DFT results

PET-OMat-S (machine-learned potential) run on TiCoNiAl in P4mm finished: shear modulus (VRH average) = 58.10 GPa, Hill-averaged Young's modulus = 155.0 GPa, elastic stiffness coefficient c11 = 193.1 GPa, elastic stiffness coefficient c12 = 120.2 GPa, elastic stiffness coefficient c13 = 143.2 GPa, elastic stiffness coefficient c33 = 209.7 GPa